Calculated properties

| formula | space group | system | functional | density of states within about 0.2 eV of the Fermi energy [states/eV per atom] |
|---|---|---|---|---|
| tetragonal Cu1 La1 Pd1 Sn2(100) surface | P4/nmm | 4.5-Å-thick slab | DFT-HSE06 | 0.557 |
| C54 titanium digermanide(010) surface | - | 8.5-Å-thick slab | DFT (LDA) | 0.497 |